Simulation summary

At the HSE level, Sn_Hf–Sn_Hf in monoclinic hafnium oxide (ground-state structure at each charge state q) (remark: not checked against measurements) shows a defect relaxation volume for q = 0 of 0.6 Å³, a strain derivative of the formation energy in charge state 0 under tensile biaxial strain in the (001) plane of 67 meV/% and a ∂E_form/∂ε for [100] uniaxial loading with free lateral relaxation, tensile strain positive, charge 0 of 2 meV/%.
At the HSE level, F_i–Ti_Si in 4H-silicon carbide (ground-state structure at each charge state q) (remark: not checked against measurements) shows a relaxation volume in charge state +1 with the Fermi level at the valence band maximum of 14.9 Å³, a relaxation volume of the defect with charge +1, electron chemical potential at the CBM of 15.3 Å³, a formation energy shift per percent of tensile biaxial (001) strain, q = +1, at EF = EV of -324 meV/% and a slope of defect formation energy vs. tensile strain, uniaxial stress along [100], charge +1, Fermi level at the valence band edge of -128 meV/%.